Simulation summary

MnO4RbSb [No. 62]
functional: PBE+U
mean atomic volume: 20.7 A^3/atom

AsCuMn2Se4 [No. 8]
functional: PBEsol
cell length a: 13.89 angstrom
cell parameter along the b axis: 4.032 angstrom
length of lattice vector c: 6.452 angstrom
volumetric mass density: 5.204 g/cm³
average nearest-neighbor distance: 2.405 angstrom
angle between the a and c axes of the conventional cell: 94.90 degrees